DFT results

P/Fe(100) (single adatom) by RPBE -> shortest interatomic distance to Fe at the top of the lowest hopping barrier 2.13 Å, height h at the TS of the most favorable hop, above the top atom of the clean surface 0.80 Å, atoms-in-molecules (AIM) charge at the saddle point of the minimum-barrier hop -0.66 e, unsigned Hirshfeld spin moment of the adatom in the transition state for the easiest hop 0.08 Bohr magnetons